{"formula": "IrAlF6", "sg": "R-3", "xc": "PET-OMat-S (machine-learned potential)", "remark": "without LO-TO splitting", "top optical phonon [cm-1]": 641}